Computed values

| compound | space group | functional | formation energy [eV/atom] |
|---|---|---|---|
| BaSnS₃ | C2/m, No. 12 | rev-vdW-DF2 | -1.20 |
| CoAuSn4 | P4/mmm | PBEsol | -0.13 |